| compound | space group | functional | DOS(E_F) [per eV per atom] |
|---|---|---|---|
| La5Ir2Pt | Cmcm | DFT (r2SCAN) | 0.64 |
| Ca₂Cu₃ZnP₄ | P4̄m2 | DFT (r2SCAN) | 0.12 |
| YMg₃Cu₂ | P6₃/mmc | DFT (r2SCAN) | 0.63 |
| BaPd₅Bi₂ | Immm | DFT (r2SCAN) | 0.48 |
| Cu₆Zn₅ | Immm | DFT (r2SCAN) | 0.24 |
| CrNiPd₂ | P4/mmm | DFT (r2SCAN) | 0.99 |
| FrAmTe4 | P4/nbm | r2SCAN+rVV10 | 0.49 |
| ZrTaFe₂ | P4/mmm | DFT (r2SCAN) | 0.67 |
| Sc₈C₃ON₃ | R3̄m | DFT (r2SCAN) | 0.45 |
| Ti₁₂SnBi₃ | Pmmm | DFT (r2SCAN) | 0.76 |
| RuSn₂ | I4/mcm | DFT (r2SCAN) | 0.57 |
| MgIr₂Ga | Fm3̄m | DFT (r2SCAN) | 0.23 |
| Mg₂RhIrO₈ | Cmmm | DFT (r2SCAN) | 0.064 |
| YPd₂Ga | Pnma | DFT (r2SCAN) | 0.57 |
| Sc₄Rh₃Al | P4/mmm | DFT (r2SCAN) | 0.48 |
| Ag₃RhF₇ | Cm | DFT (r2SCAN) | 0.57 |
| Y6SiP2Te3 | C2/m | r2SCAN+rVV10 | 0.33 |
| CaAg₆Ga₆ | Immm | DFT (r2SCAN) | 0.30 |
| LaAgIn2 | Cmcm | DFT (r2SCAN) | 0.52 |
| CaRu₂ | Cmcm | DFT (r2SCAN) | 1.03 |
| MoFe₃Pt₁₂ | P4/mmm | DFT (r2SCAN) | 0.67 |
| LaAuZn₂ | Amm2 | DFT (r2SCAN) | 0.52 |
| Y₄InGe₃ | Pmm2 | DFT (r2SCAN) | 0.52 |
| La₂Pd₃Ga₄Sn | P4̄m2 | DFT (r2SCAN) | 0.52 |
| ordered BaSn₀.₅Ge₀.₅ | Amm2 | DFT (r2SCAN) | 0.25 |
| Rh₇Ir₃ | C2/m | DFT (r2SCAN) | 1.13 |
| FePd₄ | I4/m | DFT (r2SCAN) | 0.82 |
| SrRuGe₃ | I4mm | DFT (r2SCAN) | 0.53 |
| BaSrMg₂Ge₂ | P4mm | DFT (r2SCAN) | 0.051 |
| Ag₅AuSe₃ | P1̄ | DFT (r2SCAN) | 0.033 |
| Li₄RhH₅ | I4/mmm | DFT (r2SCAN) | 0.14 |
| La₂CoGa₇ | P4̄m2 | DFT (r2SCAN) | 0.32 |